DFT results

1. MgTiPdIn in P4mm: r2SCAN meta-GGA calculated bandgap 0.00 eV
2. Ca2TiPt7P3 in I-4m2: r2SCAN meta-GGA calculated bandgap 0.00 eV